Calculated properties

## α-diarsenic tritelluride, temperature: 600, bands: hse06, doping: 19
Boltzmann transport at a constant relaxation time (r²SCAN's bands fitted to HSE06's, with spin-orbit coupling) results
thermopower at 600 K for 10¹⁹ cm⁻³ hole doping within the constant scattering time approximation: 369 uV/K
transport effective mass at a hole density of 10¹⁹ cm⁻³ and 600 K: 0.38 m₀
Fermi surface complexity factor at a hole concentration of 10¹⁹ cm⁻³ and 600 K: 3.5
maximum p-type power factor at 600 K (τ = 10 fs): 27.0 μW/(cm K²)
maximum p-type power factor along the best axis at 600 K (τ = 10 fs): 45.8 μW/(cm K²)
ratio of the maximum p-type power factor along the best axis to the worst-axis power factor at the same carrier concentration and 600 K: 3.0